Computed values

- Li2 O6 Sb1 Ta1 [R3, rhombohedral]: MACE-MPA-0 (machine-learned potential) bulk elastic modulus 123 GPa